At the DFT (r2SCAN) level, Al3C (space group P21/m) shows a magnetic moment per atom of 0.0 Bohr magnetons per atom.
At the r²SCAN+rVV10 level, MgSn24S53 (space group Cm) shows a shear modulus of 17 GPa and a Young's modulus of 42 GPa.
At the r²SCAN+U+rVV10 level, Nb2VO7 (space group P21) (remark: the magnetic order is undecided) shows a largest site-resolved magnetic moment of 0.78 Bohr magnetons, a magnetization of 0.10 T and an energetic preference for ferromagnetism over the lowest-lying alternative ordering of 0.0 meV per magnetic atom.
At the DFT (PBEsol) level, FeNb6O4 (space group P4/mmm) shows a volumetric mass density of 7.92 g cm⁻³, a formation energy with respect to competing phases of 97 meV/atom and a DOS(E_F) of 0.45 per eV per atom.
At the hybrid DFT (HSE06) level, Be6Al2O9 (space group P31m) shows a mean atomic volume of 7 Å³/atom.
According to DFT (r2SCAN), Zr6MnRu3Al2O2 (space group P4mm) has a volumetric mass density of 7.50 g cm⁻³, a formation energy with respect to competing phases of 142 meV/atom, a cohesive energy of 6.09 eV atom⁻¹ and a DOS(E_F) of 0.34 per eV per atom.
According to DFT (r2SCAN), MnFe2NiGe2 (space group P-3m1) has a calculated VBM–CBM gap of 0.0 eV.
At the r²SCAN+rVV10 level, GeS2 (space group C2/c) shows a volumetric mass density of 3.17 g cm⁻³, a formation energy with respect to competing phases of 197 meV/atom and a cohesive energy of 3.61 eV atom⁻¹. Experimentally, GeS2 (phase not stated) has a density of 3.01 g/cm³ and a cohesive energy of 3.63 eV per atom (heats of formation).